{"compound": "(110) GaRh₂Mn surface", "space_group": "Fm3̄m", "system": "film thickness 4.2 Å", "method": "DFT-LDA", "remark": "doubtful", "average DOS within approximately ±0.2 eV of the Fermi level [states/eV per atom]": 1.036}
{"compound": "Al₂Sc₆CN", "space_group": "I4/mmm", "system": "zinc-for-aluminum substitution, 1/6 substitution", "method": "PET-OMat-S (machine-learned potential)", "substitutional energy [eV]": 0.60}
{"compound": "Y3Ni", "space_group": "Pnma", "system": "(001) surface, 9.4 Å film", "method": "DFT (PBEsol)", "work function Φ [eV]": 3.37}
{"compound": "GaInCa₂N₂", "space_group": "P4mm", "system": "neutral antisite gallium on the nitrogen sublattice (next to 1 Ga), periodic cell with 24 atoms", "method": "DFT (r2SCAN)", "average DOS within approximately ±0.4 eV of the Fermi level [states/eV per atom]": 0.208}
{"compound": "(0001) Ag₃Au₂ surface", "space_group": "R3̄m", "system": "film thickness 11.8 Å", "method": "DFT (r2SCAN)", "average DOS within approximately ±0.2 eV of the Fermi level [states/eV per atom]": 0.273}
{"compound": "AgRb₂Br₃Cl", "space_group": "Amm2", "system": "neutral rubidium vacancy defect, periodic cell with 28 atoms", "method": "rev-vdW-DF2", "average DOS within approximately ±0.4 eV of the Fermi level [states/eV per atom]": 0.350}
{"compound": "Mo₃WSe₆Te₂", "space_group": "Imm2", "system": "neutral selenium vacancy defect (site 2 of 3), relative to the pure elements, supercell of 24 atoms", "method": "rev-vdW-DF2", "remark": "doubtful: it includes the strain energy of another functional's geometry", "formation energy E_f [eV]": 3.18}
{"compound": "La2Ir", "space_group": "P-3m1", "system": "(10-10) surface, 14.6 Å film", "method": "hybrid DFT (HSE06)", "remark": "doubtful: it includes the strain energy of another functional's geometry", "surface formation energy [J m⁻²]": 0.90}
{"compound": "ordered AlAs₀.₂₅Sb₀.₇₅", "space_group": "P3m1", "method": "MACE-MPA-0 (machine-learned potential)", "bulk modulus B0 [GPa]": 55}
{"compound": "(001) ZnMgSi₂O₆ surface", "space_group": "C2/c", "system": "film thickness 9.9 Å", "method": "r2SCAN+D3(BJ)", "electron affinity χ [eV]": 3.73}
{"compound": "Fe₂TiBa₃O₉", "space_group": "P3̄m1", "method": "PBE0", "remark": "doubtful", "calculated width of the largest electronic gap close to EF [eV]": 0.753, "calculated energy gap between occupied and unoccupied states [eV]": 0.753}
{"compound": "ordered CaGa₁.₅Al₀.₅", "system": "(010)-cut slab, thickness: approx. 9 Å, indexing: ordered cell, substitution: In for outermost Al", "method": "hybrid DFT (HSE06)", "calculated band gap [eV]": 0.00}